1. Ga₆Al₂NP₇ [No. 160], sulfur substituting for phosphorus (site 3 of 7), 1 in 21: HSE06 (remark: doubtful: the k-mesh, or the interpolation on it, may be too coarse) computed largest eigenvalue gap in the neighborhood of the Fermi level 0.656 eV
2. MoCoNi2 [Cmcm], (001) surface, 4.1 Å film: HSE06 computed energy band gap 0.00 eV
3. Rb2MgCdF6 [Fm-3m], (110) surface, 9.0 Å film: HSE06 surface energy σ 0.79 J m-2
4. (100)-oriented Zr₅In surface [No. 65], 8.8 Å film: N12 computed energy band gap 0.00 eV
5. GeAs₂Te₄ [No. 166], rhenium substituting for tellurium (3-fold site), 1 in 16: TPSS computed largest eigenvalue gap in the neighborhood of the Fermi level 0.272 eV, computed gap between the highest occupied and lowest unoccupied levels 0.000 eV
6. TaRu, (010) film, about 10 Å thick, with Co for the outermost Ru: HSE06 computed energy band gap 0.00 eV
7. Pb₇S₂Se₂Te₃ [No. 2]: LAK computed largest eigenvalue gap in the neighborhood of the Fermi level 0.974 eV, computed gap between the highest occupied and lowest unoccupied levels 0.974 eV
8. (100)-oriented Ti₃PdAl₂ surface [No. 65], 7.6 Å film: HSE06 WF 4.06 eV